Computed values

r2SCAN+rVV10 shifted to the HSE06 gap predicts that Fr₂LiAcCl₆ (Fm-3m) has a long-wavelength index of refraction of 1.72, a high-frequency relative permittivity of 2.96, a refractive index at 589 nm of 1.75, a reciprocal dispersive power of 45, an energy at which direct absorption first reaches 1 per micrometre of 6.62 eV and a calculated absorption onset energy minus bandgap of 0.23 eV.
r2SCAN+rVV10 shifted to the HSE06 gap gives C₁₃H₁₇Cl₂NO (P2₁) a long-wavelength index of refraction of 1.71, a high-frequency relative permittivity of 2.91, a refractive index at 589 nm of 1.73, a long-wavelength Δn of 0.160, a birefringence at a wavelength of 589 nm of 0.178 and a reciprocal dispersive power of 34.
r2SCAN+rVV10 shifted to the HSE06 gap gives FrPu2Cl6 (C2/m) a long-wavelength index of refraction of 2.28, a high-frequency relative permittivity of 5.21, a refractive index at 589 nm of 1.73, a long-wavelength Δn of 1.300, a birefringence at a wavelength of 589 nm of 0.236 and an energy at which direct absorption first reaches 1 per micrometre of 0.64 eV.
r2SCAN shifted to the HSE06 gap predicts that La₆Al₂GeS₁₄ (P3) has a long-wavelength index of refraction of 2.48, a high-frequency relative permittivity of 6.17, a refractive index at 589 nm of 2.63, a long-wavelength Δn of 0.042, a birefringence at a wavelength of 589 nm of 0.047 and a reciprocal dispersive power of 14.
r2SCAN+rVV10 shifted to the HSE06 gap gives Rb₂Ge₂S₅ (C2/c) a long-wavelength index of refraction of 2.06, a high-frequency relative permittivity of 4.24, a refractive index at 589 nm of 2.14, a long-wavelength Δn of 0.021, a birefringence at a wavelength of 589 nm of 0.026 and a reciprocal dispersive power of 17.
r2SCAN+U shifted to the HSE06 gap gives Ac₂CoMnO₆ (Fm-3m) a long-wavelength index of refraction of 2.45, a high-frequency relative permittivity of 5.99, a refractive index at 589 nm of 2.69, an energy at which direct absorption first reaches 1 per micrometre of 2.98 eV, a calculated absorption onset energy minus bandgap of 0.93 eV and an energy at which direct absorption first reaches 10 per micrometre of 2.98 eV.
r2SCAN+rVV10 shifted to the HSE06 gap predicts that FrAg2CuSe2 (C2/m) has a long-wavelength index of refraction of 2.25, a high-frequency relative permittivity of 5.04, a refractive index at 589 nm of 2.42, a long-wavelength Δn of 0.116, a birefringence at a wavelength of 589 nm of 0.221 and a reciprocal dispersive power of 7.8.
r2SCAN+rVV10 shifted to the HSE06 gap gives Rb₂LiRuBr₆ (C2/m) a long-wavelength index of refraction of 1.94, a high-frequency relative permittivity of 3.77, a refractive index at 589 nm of 2.17, a long-wavelength Δn of 0.036, a birefringence at a wavelength of 589 nm of 0.356 and an energy at which direct absorption first reaches 1 per micrometre of 2.07 eV.
r2SCAN+rVV10 shifted to the HSE06 gap predicts that Ca₃LaSb₃ (P2₁3) has a long-wavelength index of refraction of 3.44, a high-frequency relative permittivity of 11.8, a refractive index at 589 nm of 4.41, an energy at which direct absorption first reaches 1 per micrometre of 1.30 eV, a calculated absorption onset energy minus bandgap of 0.08 eV and an energy at which direct absorption first reaches 10 per micrometre of 1.74 eV.
r2SCAN+rVV10 shifted to the HSE06 gap predicts that C₄H₁₁GaN₂S₂ (P2₁/c) has a long-wavelength index of refraction of 1.85, a high-frequency relative permittivity of 3.42, a refractive index at 589 nm of 1.89, a long-wavelength Δn of 0.080, a birefringence at a wavelength of 589 nm of 0.088 and a reciprocal dispersive power of 31.
r2SCAN+rVV10 shifted to the HSE06 gap gives NaInGa₂I₄ (P2/m) a long-wavelength index of refraction of 2.59, a high-frequency relative permittivity of 6.69, a refractive index at 589 nm of 2.97, a long-wavelength Δn of 0.034, a birefringence at a wavelength of 589 nm of 0.079 and an energy at which direct absorption first reaches 1 per micrometre of 1.75 eV.
r2SCAN+U shifted to the HSE06 gap predicts that RaLaNiRuO₆ (I-4) has a long-wavelength index of refraction of 2.44, a high-frequency relative permittivity of 5.94, a refractive index at 589 nm of 2.63, a long-wavelength Δn of 0.033, a birefringence at a wavelength of 589 nm of 0.037 and an energy at which direct absorption first reaches 1 per micrometre of 2.58 eV.
r2SCAN shifted to the HSE06 gap predicts that PdRuO₄ (P2₁/c) has a long-wavelength index of refraction of 4.42, a high-frequency relative permittivity of 19.6, a refractive index at 589 nm of 3.41, a long-wavelength Δn of 0.307, a birefringence at a wavelength of 589 nm of 0.270 and an energy at which direct absorption first reaches 1 per micrometre of 0.78 eV.
r2SCAN+rVV10 shifted to the HSE06 gap gives Rb₃PmHo₂Se₆ (C2/m) a long-wavelength index of refraction of 2.27, a high-frequency relative permittivity of 5.15, a refractive index at 589 nm of 2.41, a long-wavelength Δn of 0.110, a birefringence at a wavelength of 589 nm of 0.153 and a reciprocal dispersive power of 11.
r2SCAN+rVV10 shifted to the HSE06 gap predicts that C₁₀H₁₅Cl (P-1) has a long-wavelength index of refraction of 1.66, a high-frequency relative permittivity of 2.77, a refractive index at 589 nm of 1.68, a long-wavelength Δn of 0.062, a birefringence at a wavelength of 589 nm of 0.066 and a reciprocal dispersive power of 65.
r2SCAN shifted to the HSE06 gap gives Li₃CuZr₂S₆ (C2/m) a long-wavelength index of refraction of 2.77, a high-frequency relative permittivity of 7.70, a refractive index at 589 nm of 3.81, a long-wavelength Δn of 0.347, a birefringence at a wavelength of 589 nm of 1.439 and an energy at which direct absorption first reaches 1 per micrometre of 1.80 eV.
r2SCAN+rVV10 shifted to the HSE06 gap gives C11H11ClN2O6S (P-1) a long-wavelength index of refraction of 1.77, a high-frequency relative permittivity of 3.14, a refractive index at 589 nm of 1.82, a long-wavelength Δn of 0.209, a birefringence at a wavelength of 589 nm of 0.240 and a reciprocal dispersive power of 24.
r2SCAN shifted to the HSE06 gap predicts that Cs₂LiIrF₆ (Fm-3m) has a long-wavelength index of refraction of 1.62, a high-frequency relative permittivity of 2.62, a refractive index at 589 nm of 1.63, a reciprocal dispersive power of 73, an energy at which direct absorption first reaches 1 per micrometre of 4.63 eV and a calculated absorption onset energy minus bandgap of 0.23 eV.
r2SCAN+rVV10 shifted to the HSE06 gap predicts that ZrSnSe₃S (Pmn2₁) has a long-wavelength index of refraction of 3.17, a high-frequency relative permittivity of 10.0, a refractive index at 589 nm of 3.84, a long-wavelength Δn of 0.431, a birefringence at a wavelength of 589 nm of 1.598 and an energy at which direct absorption first reaches 1 per micrometre of 1.13 eV.
r2SCAN+U+rVV10 shifted to the HSE06 gap gives Cs₂CrI₂Cl₂ (Cmce) a long-wavelength index of refraction of 1.81, a high-frequency relative permittivity of 3.27, a refractive index at 589 nm of 1.86, a long-wavelength Δn of 0.045, a birefringence at a wavelength of 589 nm of 0.036 and a reciprocal dispersive power of 17.
r2SCAN+rVV10 shifted to the HSE06 gap predicts that KPuSn₂Br₈ (P2/m) has a long-wavelength index of refraction of 1.95, a high-frequency relative permittivity of 3.80, a refractive index at 589 nm of 2.01, a long-wavelength Δn of 0.038, a birefringence at a wavelength of 589 nm of 0.047 and a reciprocal dispersive power of 20.
r2SCAN shifted to the HSE06 gap predicts that CsRb₂MgF₅ (Immm) has a long-wavelength index of refraction of 1.47, a high-frequency relative permittivity of 2.15, a refractive index at 589 nm of 1.47, a long-wavelength Δn of 0.007, a birefringence at a wavelength of 589 nm of 0.007 and a reciprocal dispersive power of 96.
r2SCAN shifted to the HSE06 gap predicts that SrP2O6 (P21/c) has a long-wavelength index of refraction of 1.57, a high-frequency relative permittivity of 2.47, a refractive index at 589 nm of 1.58, a long-wavelength Δn of 0.033, a birefringence at a wavelength of 589 nm of 0.034 and a reciprocal dispersive power of 82. Experimentally, SrP2O6 (amorphous) has a refractive index of 1.5591 (at 546.06 nm, melt-quenched glass).
r2SCAN+rVV10 shifted to the HSE06 gap gives NaAg₂InBr₆ (R3) a long-wavelength index of refraction of 2.01, a high-frequency relative permittivity of 4.03, a refractive index at 589 nm of 2.08, a long-wavelength Δn of 0.008, a birefringence at a wavelength of 589 nm of 0.007 and an energy at which direct absorption first reaches 1 per micrometre of 3.09 eV.